According to RPBE ΔSCF on r²SCAN+rVV10 geometries, a surface Ti atom (bonded to H and 8 Si, and to C and Al of the adsorbate; 0.1 Å above the adsorbate-free surface's top heavy atom) beside intact adsorbed AlEt3 on clean C54-TiSi2(001) slab (0.64 nm⁻² coverage) (remark: its lab check passed, but had no case like this; the thin slab distorts; the surface is metastable, as it has a lower form) has a Ti 2p3/2 binding energy shift relative to the substrate peak of 0.65 eV. At the r²SCAN+rVV10 level, the reaction La-O + HF → La-F + H-O of one molecule with one La-O bond in a-La2O3 (reaction at one typical 2.48 Å bond, where the attacked La has 7 O ligands and the departing O binds 4 La at 93°, 98° and 103° to that bond) (remark: this method missed its lab check on reaction energies; a learned potential made the glass; other bonds change too; the search is unsure in glasses with a metal; the molecule falls apart with no barrier; the attacked bond doesn't fully break) shows an E(product) − E(empty glass) − E(free molecule) of -1.46 eV. According to HSE06 ΔSCF on r²SCAN+rVV10 geometries, an N atom (bonded to 3 C, and to Si of the surface) of intact adsorbed NMe3 on clean (100) surface of silicon with p(2×2) ordering of buckled dimers (0.85 nm⁻² coverage) has a N 1s BE (vs. E_vac of the adsorbate-free surface, one-point calibration to experiment) of 406.41 eV. According to r²SCAN+rVV10, the reaction [C4H4N]* + MoCl5 → Cl* + [C4H4N]MoCl4 at a full inhibitor layer of pyrrole (bound by pyrrole + OH* → C4H4N* + H2O; 2.7 per nm²) on amorphous Al2O3 film surface with an areal OH density of 7.2/nm² (1.11 nm² supercell) (remark: not checked against measurements; from a constrained structure, not a true saddle; one patch of a glass that a learned potential made; the slab has a lower form) has a transition-state energy referenced to the reactants at infinite separation of 0.23 eV and a surface reaction barrier starting from the adsorbed state of 1.75 eV. According to ωB97M-V//ωB97X-D3(BJ), the unimolecular decomposition of isolated ScS⁺ to Sc and S⁺ (remark: not checked against measurements) has a fragmentation energy at 0 K of 8.41 eV. At the PBEsol ΔSCF on r²SCAN+rVV10 geometries level, a C atom (in CH3; bonded to 3 H, and to 3 W of the surface) of reacted SiMe3(NHSiMe3) (split into C5H16NSi2 (on W) and CH3 (on W)) on clean (110) surface of tungsten (0.88 nm⁻² coverage) (remark: not checked against measurements; other products may be lower) shows a core-level C 1s binding-energy shift (relative to C bonded to 3 H and Si in gaseous SiMe3(NHSiMe3), after adding the adsorbate-free surface's work function) of -0.25 eV. At the transition-state theory on optB88-vdW//r²SCAN+rVV10 (no better than guessing on published processes) level, the initial uptake of bis(tert-butylimido)bis(dimethylamido)molybdenum after the inhibitor ethanol (100 Pa; a layer with a one-molecule gap in each cell wherever it stays) on pristine TiN(100) against an amorphous SiO2 surface carrying 4.1 OH groups per nm² (at 10 Pa precursor) (remark: r2SCAN+rVV10 missed its lab check on sticking probabilities; first steps on ideal surfaces, not a film's selectivity; one patch of a glass that a learned potential made; the limits are for a further step that takes 1 s or no time; the slab has a lower form; this approach missed its lab check on selectivity; uptake on SiO2 may be too high; uptake on TiN(100) may be too low) shows a log₁₀ of uptake rate on TiN(100) over SiO2 (lower limit, 150 °C) of -27.1, a log₁₀ of uptake rate on TiN(100) over SiO2 (lower limit, 250 °C) of -26.3, a log₁₀ of uptake rate on TiN(100) over SiO2 (lower limit, 350 °C) of -25.7, a log10(r_TiN(100)/r_SiO2) upper bound (150 °C) of -24.3, a log10(r_TiN(100)/r_SiO2) upper bound (250 °C) of -21.8 and a log10(r_TiN(100)/r_SiO2) upper bound (350 °C) of -20.1. At the r²SCAN+rVV10//rev-vdW-DF2 level, WCl6 adsorbate on the silicon-terminated (112) face of tetragonal-phase WSi2 (remark: the same calculation in rev-vdW-DF2 missed its lab check; some starts fell apart, so it may be short-lived) shows an adsorption energy (negative values indicate binding) of -2.83 eV and an E_form (ref. W(s), HCl(g), H2(g)) of -3.98 eV.